DFT results

MACE-MPA-0 (machine-learned potential) run on moissanite-6H (CSi), (0001) biaxial strain, ε = -2% finished: ΔE vs. the undeformed cell = 15.46 meV atom⁻¹, half-trace of the in-plane stress tensor (compression negative) = -12.09 GPa